formula  method  remark  excess energy of Mn on a substitutional site over the most favorable Mn configuration there [eV]  E(Mn_Cu + V_Cu pair) − E(most stable Mn state there) [eV]  relative stability of the Mn interstitial/interstitialcy (energy above the lowest-energy Mn state there) [eV]
Mn migration along the Σ5 (210)[001] symmetric tilt grain boundary in fcc Cu  PBEsol  the same calculation in r2SCAN missed its lab check  0.00  0.20  0.21